1. NaCo2Mo2O10H3 (space group C2/m): r2SCAN+U size of the Co NMR quadrupolar coupling C_Q 100 MHz, highest NQR transition frequency for Co 21.2 MHz, EFG tensor eigenvalue V_zz for Mo -4.20 ×10²¹ V/m², (V_xx − V_yy)/V_zz at the Mo site 0.42, size of the Mo NMR quadrupolar coupling C_Q 2.24 MHz, highest NQR transition frequency for Mo 0.650 MHz
2. Mg7Zn2Al2 (space group C2/m): DFT-r2SCAN size of the Al NMR quadrupolar coupling C_Q 3.69 MHz, highest NQR transition frequency for Al 1.04 MHz
3. CsTlTiI6 (space group P312, no. 149): r2SCAN+rVV10 size of the I NMR quadrupolar coupling C_Q 478 MHz, highest NQR transition frequency for I 139 MHz
4. BaZn2Ge2 (space group I4/mmm, no. 139): DFT-r2SCAN size of the Zn NMR quadrupolar coupling C_Q 5.34 MHz, highest NQR transition frequency for Zn 1.60 MHz, EFG tensor eigenvalue V_zz for Ge 8.06 ×10²¹ V/m², (V_xx − V_yy)/V_zz at the Ge site 0.00, size of the Ge NMR quadrupolar coupling C_Q 38.2 MHz, highest NQR transition frequency for Ge 6.37 MHz
5. Ba3Cu2O4F2 (space group I4/mmm, no. 139): r2SCAN+U size of the O NMR quadrupolar coupling C_Q 7.60 MHz, highest NQR transition frequency for O 2.19 MHz, EFG tensor eigenvalue V_zz for F -0.37 ×10²¹ V/m², (V_xx − V_yy)/V_zz at the F site 0.00
6. Rb2CaBrCl3 (space group Immm, no. 71): r2SCAN+rVV10 size of the Ca NMR quadrupolar coupling C_Q 1.16 MHz, highest NQR transition frequency for Ca 0.238 MHz, EFG tensor eigenvalue V_zz for Br 4.56 ×10²¹ V/m², (V_xx − V_yy)/V_zz at the Br site 0.68, size of the Br NMR quadrupolar coupling C_Q 34.0 MHz, highest NQR transition frequency for Br 18.3 MHz
7. Ti2PtGa (space group P4/mmm, no. 123): DFT-r2SCAN size of the Ga NMR quadrupolar coupling C_Q 1.43 MHz, highest NQR transition frequency for Ga 0.714 MHz
8. NiCuZn6 (space group I4/mmm, no. 139): DFT-r2SCAN size of the Cu NMR quadrupolar coupling C_Q 12.7 MHz, highest NQR transition frequency for Cu 6.37 MHz
9. La2ZrTe5 (space group Pnma, no. 62): r2SCAN+rVV10 size of the Zr NMR quadrupolar coupling C_Q 21.8 MHz, highest NQR transition frequency for Zr 6.13 MHz
10. Sr2Zn3Al4Ge (space group P-4m2, no. 115): DFT-r2SCAN size of the Ge NMR quadrupolar coupling C_Q 35.2 MHz, highest NQR transition frequency for Ge 5.87 MHz
11. TiNbSn (space group P63/mmc): DFT-r2SCAN size of the Nb NMR quadrupolar coupling C_Q 37.3 MHz, highest NQR transition frequency for Nb 6.22 MHz, EFG tensor eigenvalue V_zz for Sn 3.29 ×10²¹ V/m², (V_xx − V_yy)/V_zz at the Sn site 0.00
12. CsTiPS5 (space group P-1, no. 2): r2SCAN+rVV10 size of the Ti NMR quadrupolar coupling C_Q 13.7 MHz, highest NQR transition frequency for Ti 2.80 MHz, EFG tensor eigenvalue V_zz for P -2.58 ×10²¹ V/m², (V_xx − V_yy)/V_zz at the P site 0.56